{"formula": "Cd4Be3Si3O12S", "sg": "P-43n", "xc": "r2SCAN meta-GGA", "electron density of states mass [m_e]": 0.44, "effective density of conduction states at 300 K [per cm³]": 7.3e+18, "distance to the next conduction band [eV]": 1.62, "hole mass [m_e]": 9.5, "hole density of states mass [m_e]": 21, "effective density of valence states at 300 K [per cm³]": 2.4e+21}
{"formula": "orthorhombic ordered W₁.₅Mo₁.₅B₂", "sg": "Amm2", "xc": "r2SCAN meta-GGA", "mean Bader charge (W) [e]": 0.53, "mean Bader charge (Mo) [e]": 0.74, "mean Bader charge (B) [e]": -0.95}